At the OFR2 level, BaPt3Ag2 (P6/mmm) shows a ΔH_f of -0.44 eV/atom.

At the PET-OMAD-S (machine-learned potential) level, tetragonal calcium disulfide (CaS2) (No. 140) shows a ΔH_f of -1.46 eV/atom.

According to RPA@r2SCAN, ZnSnSeO6 (P312) has a ΔH_f of -1.22 eV/atom.

According to SG4, monoclinic La4Pt4MgCd (No. 12) has a ΔH_f of -0.86 eV/atom.

According to DFT-HSE06, cubic TiNiCuAl (No. 216) has a ΔH_f of -0.49 eV/atom.

At the RPA@r2SCAN level, monoclinic Co2NiAl3 (No. 12) (remark: doubtful: it includes the strain energy of another functional's geometry) shows a ΔH_f of -0.35 eV/atom.

At the DFT-HSE06 level, Rb2CuF5 (P4/mmm) (remark: not the ground state) shows a ΔH_f of -2.27 eV/atom.

At the mBEEF level, orthorhombic ordered Cd0.75Mg0.25O (No. 47) shows a ΔH_f of -1.55 eV/atom.

According to DFT-PBEsol, tetragonal CsCaH2F (No. 123) has a ΔH_f of -1.45 eV/atom.

According to DFT-HSE06, tetragonal MgMnCo4Au2N2 (No. 139) has a ΔH_f of -0.26 eV/atom.

According to DFT-r2SCAN, orthorhombic Sc2SnTe4 (No. 65) has a ΔH_f of -0.98 eV/atom.

According to r2SCAN+SOC, tetragonal Hf2Ti2C3 (No. 139) has a ΔH_f of -0.89 eV/atom.

According to MACE-MPA-0 (machine-learned potential), hexagonal ScZrCu4Ga2 (No. 187) has a ΔH_f of -0.37 eV/atom.

According to DFT-HSE06, Ti4AuSnC2 (P-6m2) has a ΔH_f of -0.80 eV/atom.

At the DFT-HSE06 level, tetragonal Ti2Mo (No. 139) (remark: doubtful: it includes the strain energy of another functional's geometry) shows a ΔH_f of -0.01 eV/atom.

At the PET-OMAD-S+D3(BJ) (machine-learned potential) level, triclinic HgHI (No. 1) shows a ΔH_f of -0.28 eV/atom.